## the reaction Ru(CH2CHCHCH2)(PhEt)* → Ru(PhEt)* + CH2CHCHCH2* on Ru(0001) precovered with 7.5 NH per nm², 1.59 nm² cell, PhEt: ethylbenzene
harmonic transition-state theory on r²SCAN+rVV10//rev-vdW-DF2 results
remark: the same calculation in rev-vdW-DF2 missed its lab check on clean surfaces' barriers; a lower path may have been missed; only an estimate, as no saddle converged; may be too fast, as any rise to the separated fragments isn't counted
log10 k_fwd (s⁻¹) at 200 °C: -2.2
log10 k_fwd (s⁻¹) at 300 °C: 1.0
log10 k_fwd (s⁻¹) at 400 °C: 3.3
log10 of the reactive sticking probability at 300 °C, assuming no blocking by the layer: -4.3

## Cp(ads) + O(ads) → cyclo[CCHCHCHCH](ads) + OH(ads) on the Mo(110) surface
harmonic transition-state theory on rev-vdW-DF2 results
remark: this method missed its lab check on barriers
log10 k_fwd (s⁻¹ per site, unit coverages) at 200 °C: -2.2
log10 k_fwd (s⁻¹ per site, unit coverages) at 300 °C: 0.4
log10 k_fwd (s⁻¹ per site, unit coverages) at 400 °C: 2.3
log10 of the reverse reaction rate per site in s⁻¹ at unit coverages and 300 °C: 7.5